Task: estimate the r²SCAN result for a nanosheet of HfSSe₅Sn₂.
Answer: IP 6.3 eV

Task: estimate the GGA-PBEsol result for beta-pyrochlore CsO₆Os₂.
Answer: calculated band-gap energy 0.0 eV
In the lab, CsO6Os2 (Fd-3m) shows a band gap of 0 eV (β-pyrochlore, a metal, no gap).

Task: estimate the r²SCAN+rVV10 result for C₅Ge₂Si₅ (space group P3m1, No. 156).
Answer: atomic volume 12 Å³/atom

Task: estimate the DFT-LDA result for Co₂GeSi (space group Pmn2₁, No. 31).
Answer: magnetic moment per atom 0.0 μB per atom

Task: estimate the r²SCAN result for Ni₂Si₂Y (space group I4/mmm, No. 139).
Answer: density of states within about 0.2 eV of the Fermi energy 0.577 states/eV per atom

Task: estimate the revPBE result for AgCLiO₃ (space group Cc, No. 9).
Answer: electron effective mass 0.67 m_0

Q: What does GLLB-SC give for MoSe₃TeW (space group P3m1, No. 156) (uniaxially strained by -1.5% along [112̄0]) (remark: doubtful)?
A: The electron effective mass is 0.54 m_0.

Q: What does HSE give for a nanosheet of GeSb₂Se₄?
A: The calculated lowest direct bandgap is 0.599 eV.